{"compound": "BaCaSnSb₂", "space_group": "C2", "method": "HSE06", "remark": "doubtful: it includes the strain energy of another functional's geometry", "mixing enthalpy with respect to Immm Ba₂SnSb₂ and Immm Ca₂SnSb₂ [meV per atom]": 35.34}